Calculated properties

We ran PET-OMat-S+D3(BJ) (machine-learned potential) on Cs2MoOF5 (I4mm) (-3.6% biaxial strain in the (001) plane) and found that its E_strain is 3.690 meV/atom and its average in-plane stress (tensile positive) is -0.791 GPa.